Calculated properties

## ClLiNiO6 (P312, trigonal)
GGA-PBE results
remark: doubtful
formation energy: -0.24 eV per atom

## GeO8SiSnTi (Imm2, orthorhombic)
r²SCAN results
formation energy: -2.39 eV per atom

## CuFeSeTe (Pmm2, orthorhombic)
MACE-MPA-0 (machine-learned potential) results
remark: doubtful: it includes the strain energy of another functional's geometry
formation energy: -0.10 eV per atom

## AlTa (P-6m2, hexagonal)
AM05 results
formation energy: -0.18 eV per atom
experiment: AlTa (phase not stated): formation enthalpy -19.2 kcal/mol, or -0.416 eV/atom (298 K)

## C2ErNb (R-3m, rhombohedral)
PET-OMat-S (machine-learned potential) results
formation energy: -0.50 eV per atom

## LaNbO6Pb2 (Amm2, orthorhombic)
MACE-MPA-0 (machine-learned potential) results
formation energy: -2.34 eV per atom

## PdSi4Ti (Amm2, orthorhombic)
GGA-PBEsol results
formation energy: -0.28 eV per atom

## AsOTa (C2/m, monoclinic)
GGA-PBE results
remark: doubtful: it includes the strain energy of another functional's geometry
formation energy: -1.18 eV per atom

## Sc2SeTe2 (R3m, rhombohedral)
DFT-LDA results
remark: doubtful: it includes the strain energy of another functional's geometry
formation energy: -1.34 eV per atom

## AsIn2P (P-4m2, tetragonal)
r²SCAN results
formation energy: 0.05 eV per atom

## Al2GeSiO7 (Cm)
r2SCAN+D3(BJ)-ATM results
formation energy: -2.80 eV per atom

## tungsten monophosphide (Fm-3m, cubic)
GGA-PBEsol results
formation energy: 0.34 eV per atom

## lithium chloride (P6_3mc, hexagonal)
r²SCAN results
formation energy: -2.08 eV per atom
experiment: LiCl (Fm-3m): formation enthalpy -408 kJ/mol (298 K)

## O8SiTiZr2 (I-4, tetragonal)
GGA-PBEsol results
formation energy: -3.29 eV per atom

## HfO6Pb2Ti (Pmm2, orthorhombic)
r²SCAN results
formation energy: -2.64 eV per atom

## cubic dimagnesium germanide
MACE-MPA-0 (machine-learned potential) results
formation energy: -0.27 eV per atom
experiment: formation enthalpy -115.2 kJ/mol, or -0.398 eV/atom (cubic, 298 K)

## HfO6Sr2Zr (Pmm2, orthorhombic)
GGA-PBE results
remark: doubtful: it includes the strain energy of another functional's geometry
formation energy: -3.33 eV per atom

## Al2GaInSe6 (Cm, monoclinic)
GGA-PBE results
remark: doubtful: it includes the strain energy of another functional's geometry
formation energy: -0.62 eV per atom

## Mo2Ni9Ti (R3m, rhombohedral)
GGA-PBE results
remark: doubtful: it includes the strain energy of another functional's geometry
formation energy: -0.16 eV per atom

## YScGa2N4 (P4/mmm)
DFT-LDA results
remark: doubtful: it includes the strain energy of another functional's geometry
formation energy: -1.12 eV per atom

## As6GdPd4 (C2/c, monoclinic)
PBE+U results
formation energy: -0.48 eV per atom

## BiO6Sc3 (R3, rhombohedral)
MACE-MPA-0 (machine-learned potential) results
formation energy: -3.06 eV per atom

## C3Ge4Pb3Si4 (R3m, rhombohedral)
SevenNet-0 (machine-learned potential) results
remark: doubtful: it includes the strain energy of another functional's geometry
formation energy: 0.49 eV per atom

## GeS3Sn4Te2 (Cm, monoclinic)
GGA-PBEsol results
formation energy: -0.34 eV per atom